Computed values

crystal	space group	system	method	average displacement of first-nearest-neighbor atoms away from the defect site [angstrom]	largest displacement of a host atom [angstrom]
Ag3PtF7	Cm	neutral Pt-on-Ag antisite (8-fold site), 33-atom cell	PBEsol	0.008	0.924
Hf2Se3Te	P2/m	neutral Te-on-Se antisite (site 3 of 3), 24-atom cell	r²SCAN+D3(BJ)	0.051	0.078
trigonal Ta₃MoZn₈ intermetallic	P3m1	neutral Vac(Zn) (site 2 of 4), 36-site supercell	r2SCAN	-0.148	0.158
monoclinic Ti₈C₃N₂	C2/m	neutral Vac(C) (site 1 of 2), 26-site supercell	r2SCAN	0.052	0.078
monoclinic Ti₄CoBi₂ intermetallic	C2/c	neutral Vac(Co), 28-site supercell	r2SCAN	-0.067	0.107
orthorhombic TiRuSi (titanium ruthenium silicide)	Pnma	neutral Vac(Ti), 24-site supercell	r2SCAN	-0.020	0.109
tetragonal Ag₂CuVTe₄ (silver copper vanadium telluride)	P4̄2m	neutral Va(Cu), 32-site supercell	r2SCAN	-0.166	0.171
triclinic HgGaAlS₃Se	P1	neutral Vac(Ga), 35-site supercell	r2SCAN	0.073	0.873
tetragonal MgSc₁₄Hf intermetallic	P4/mmm	neutral Vac(Sc) (site 1 of 5), 32-site supercell	r2SCAN	0.011	0.082
Mo8Ru	I4/mmm	neutral Mo vacancy (next to 6 Mo and 2 Ru), 27-atom cell	r2SCAN	0.007	0.058
CsSrF3	P4/mbm	neutral F vacancy (4-fold site), 40-atom cell	r2SCAN	-0.004	0.181
Ag2In	P-6m2	neutral In vacancy (site 3 of 3), 48-atom cell	r2SCAN	-0.046	0.092
orthorhombic YRhGa intermetallic	Pnma	neutral Ga(Rh), 24-site supercell	r2SCAN	0.040	0.175
rhombohedral Ca₂RhAl₃ intermetallic	R3̄m	neutral Ca(Al), 24-site supercell	r2SCAN	0.123	0.128
tetragonal La₂YSb₂ (lanthanum yttrium antimonide)	P4/mbm	neutral Vac(La), 30-site supercell	r2SCAN	-0.047	0.327
tetragonal ScRh₂PtB (scandium rhodium platinum boride)	P4/mmm	neutral Rh(Pt), 30-site supercell	r2SCAN	-0.040	0.045
Nb6Mo5Al	C2/m	neutral Mo vacancy (site 2 of 3), 24-atom cell	r2SCAN	-0.038	0.052
orthorhombic Hf₂WIrO₈ (hafnium tungsten iridium oxide)	Cmmm	neutral Vac(Hf), 24-site supercell	r2SCAN	0.137	0.246
rhombohedral Sr₃CoIrO₆ (strontium cobalt iridium oxide)	R3̄c	neutral Sr(Co), 44-site supercell	r2SCAN	0.220	0.227
orthorhombic WMo₃S₄Te₄	Pmm2	neutral Vac(Mo) (next to 2 S and 4 Te), 24-site supercell	r²SCAN+rVV10	-0.073	0.150
tetragonal MgNiAu₆ intermetallic	P4/mmm	neutral Mg(Au) (site 1 of 2), 32-site supercell	r2SCAN	-0.013	0.107
Sr4Zn3Ga	Pmm2	neutral Sr vacancy (next to 2 Ga and 5 Zn), 32-atom cell	r2SCAN	0.064	0.276
V6CrGe	Pm-3	neutral Cr vacancy, 32-atom cell	r2SCAN	0.032	0.052
triclinic CrRh₂Se₄ (chromium rhodium selenide)	P1̄	neutral Vac(Rh), 28-site supercell	r2SCAN	0.023	0.323
Ti3InO	Cmcm	neutral Ti vacancy (15-fold site), 30-atom cell	r2SCAN	0.087	0.093
monoclinic MoRu₇Co₂ intermetallic	Cm	neutral Vac(Ru) (site 7 of 7), 30-site supercell	r2SCAN	-0.025	0.109
hexagonal NbNiSn intermetallic	P6₃/mmc	neutral Sn(Nb), 36-site supercell	r2SCAN	0.035	0.194
orthorhombic ordered AlP₀.₂₅As₀.₇₅	Pmn2₁	neutral Vac(As) (site 3 of 3), 32-site supercell	r2SCAN	-0.249	0.573
orthorhombic LaYAuSi₃ (lanthanum yttrium gold silicide)	Fmmm	neutral Vac(Y), 24-site supercell	r2SCAN	0.017	0.051
orthorhombic Y₃CuO (yttrium copper oxide)	Cmcm	neutral Vac(O), 30-site supercell	r2SCAN	0.071	0.098
monoclinic Zr₅N₅O₂	C2/m	neutral Vac(Zr) (next to 5 N and 1 O), 36-site supercell	r2SCAN	0.176	0.342
tetragonal Li₂TlAlSe₄ (lithium thallium aluminum selenide)	I4̄	neutral Vac(Li) (site 1 of 2), 32-site supercell	r2SCAN	-0.086	0.088